Simulation summary

formula & space group & case & method & calculated E$_{g}$ (direct) [eV] & reciprocal of the direction-averaged inverse hole effective mass [m0] & median optical excitation energy [eV] \\
\hline
tetragonal Bi$_{4}$Sr$_{4}$K$_{2}$RbCs & I4mm & biaxial ε$_{∥}$ = +1.6%, (001) plane & HSE06 & 1.268 & 0.792 & 3.401 \\